Computed values

[r2SCAN with HSE06 band edges] Cd2GeP4 in Pnma, interstitial H: transition level above valence band (+1/-1) = 0.98 eV, transition level below conduction band (+1/-1) = 0.29 eV
[HSE06] Ca2VO4Cl in Pbcm, S on Cl's site: transition level above valence band (+3/+2) = 0.98 eV, transition level below conduction band (+3/+2) = 3.95 eV, transition level above valence band (+2/+1) = 1.03 eV, transition level below conduction band (+2/+1) = 3.90 eV, transition level above valence band (+1/0) = 2.01 eV, transition level below conduction band (+1/0) = 2.92 eV
[HSE06] triclinic Hf2 N2 O1 in P1, No. 1, C_O, Wyckoff position 1a (0.22, 0.74, 0.21) (remark: further charges may be stable): transition level above valence band (+4/-2) = 1.59 eV, transition level below conduction band (+4/-2) = 1.57 eV
[HSE06] tetragonal barium tungsten oxide, Cl_O: transition level above valence band (+1/0) = 3.90 eV, transition level below conduction band (+1/0) = 2.42 eV, transition level above valence band (0/-1) = 5.37 eV, transition level below conduction band (0/-1) = 0.94 eV
[HSE06] monoclinic Al2 Cs3 Sb3 in P21/m, No. 11, O_Sb, atomic position 2e: 0.68, 0.25, 0.27: transition level above valence band (+1/0) = 1.21 eV, transition level below conduction band (+1/0) = 0.05 eV
[HSE06] leiteite (zinc metaarsenite), H_i (remark: further charges may be stable): transition level above valence band (+1/-1) = 3.49 eV, transition level below conduction band (+1/-1) = 1.35 eV
[r2SCAN with HSE06 band edges] ZB gallium monoarsenide, O_i (remark: further charges may be stable): transition level above valence band (0/-2) = 1.10 eV, transition level below conduction band (0/-2) = 0.25 eV
[r2SCAN with HSE06 band edges] monoclinic Ca3 Ge2 P4 in P21/c, No. 14, H_i: transition level above valence band (+1/-1) = 1.11 eV, transition level below conduction band (+1/-1) = 0.26 eV